First-principles data

We ran r2SCAN meta-GGA on In impurity at the Σ5 (310)[001] symmetric tilt grain boundary in face-centered cubic Cu (replacing the least crowded copper atom, one solute atom for every 0.81 nm²) (remark: this method missed its lab check) and found that its solute binding energy relative to a substitutional site in bulk Cu, negative if bound is -1.05 eV.
When Pd at the coincidence interface of Cu(111) with N-terminated WC-type TaN(0001) (substituting on the most compressed Cu site, one solute atom per 0.66 nm², matched at 4:3 surface cells, rotated by 30°, TaN strained by -0.6% and -0.6%) is calculated with r2SCAN meta-GGA (remark: not checked against measurements; an idealized interface, with no sites tried inside the TaN), the solute binding energy relative to a substitutional site in bulk Cu, negative if bound is 0.56 eV.
We ran r2SCAN meta-GGA on Ge at the coincidence interface of Cu(111) with β-Si3N4(0001) (substituting on the most compressed Cu site, one solute atom per 0.50 nm², matched at 9:1 surface cells, rotated by 0°, Si3N4 strained by -0.3% and -0.3%) (remark: not checked against measurements; an idealized interface, with no sites tried inside the Si3N4) and found that its solute binding energy relative to a substitutional site in bulk Cu, negative if bound is -0.03 eV.
When Ru at the coincidence-site interface joining Cu(001) to TiN(001) (substitutional solute on the Cu sublattice at 1.3 Å from the interfacial plane, 0.83 nm² per solute, 13:9 supercell matching, rotation 33.7°, in-plane strain in TiN of 1.5% and 1.5%) is calculated with r2SCAN meta-GGA (remark: not checked against measurements; an idealized interface, with no sites tried inside the TiN), the solute binding energy relative to a substitutional site in bulk Cu, negative if bound is -0.75 eV.
We ran r2SCAN meta-GGA on F at the coincidence interface of Cu(111) with Ru(0001) (substituting on the most compressed Cu site, one solute atom per 0.72 nm², matched at 13:12 surface cells, rotated by 16.1°, Ru strained by -2.7% and -2.7%) (remark: not checked against measurements; an idealized interface, with no sites tried inside the Ru) and found that its solute binding energy relative to a substitutional site in bulk Cu, negative if bound is 0.00 eV.
We ran RPBE on Ni at the metal/ceramic-type coincidence boundary joining Cu(111) to the Si-terminated (111) face of 3C-SiC (area per solute 0.72 nm², supercell with 13:9 surface cells, rotation angle 13.9°, in-plane strains in SiC of -1.4% and -1.4%) (remark: not checked against measurements; an idealized interface, with no sites tried inside the SiC) and found that its E_seg,min (from a bulk Cu substitutional site, negative if bound) is -0.15 eV.
When silver at the coincidence-lattice interface between Cu(111) and the N-terminated (000-1) face of wurtzite-structure AlN (area per solute 0.72 nm², supercell with 13:9 surface cells, rotation angle 13.9°, in-plane strains in AlN of -2.2% and -2.2%) is calculated with DFT (PBEsol) (remark: not checked against measurements; an idealized interface, with no sites tried inside the AlN), the E_seg,min (from a bulk Cu substitutional site, negative if bound) is -0.38 eV.
We ran DFT (PBEsol) on interfacial Zr in the coincidence cell of Cu(111) on Ta-terminated trigonal Ta2N(0001) (area per solute 0.72 nm², supercell with 13:9 surface cells, rotation angle 13.9°, in-plane strains in Ta2N of -1.2% and -1.2%) (remark: not checked against measurements; an idealized interface, with no sites tried inside the Ta2N) and found that its E_seg,min (from a bulk Cu substitutional site, negative if bound) is -0.33 eV.